Simulation summary

clean (-111)-oriented monoclinic HfO2 surface
functional: r²SCAN ΔSCF on r²SCAN+rVV10 geometries
remark: its lab check passed, but had no case like this; its calibration, in a metal, may not carry over
binding energy Eb of the 4f7/2 level of interior hafnium approximately 4 Å deep (with respect to the vacuum level, aligned to one measured peak): 21.57 eV

SiO2 (amorphous, 4.1 surface OH per nm²), Hf atom (in C8H20HfO4; bonded to 4 O, and to O of the surface) of reacted Hf(OEt)4 (split into C6H15HfO3 (on O) and C2H5O (on Si)), coverage 0.34 per nm²
functional: HSE06 ΔSCF on r²SCAN+rVV10 geometries
remark: its lab check passed, but had no case like this; one small patch, and a learned potential made the glass; the surface is metastable, as it has a lower form; its calibration, in a metal, may not carry over; other products may be lower; less sure for a transition metal in a compound
Hf 4f7/2 binding energy (referenced to the vacuum level of the adsorbate-free surface, calibrated to one measured line): 21.27 eV